tetragonal Au4 Hf1 Zn5 [No. 123] by r2SCAN -> mean Bader basin volume (Hf) 16.9 Å³, mean Bader basin volume (Au) 20.0 Å³, mean Bader basin volume (Zn) 12.6 Å³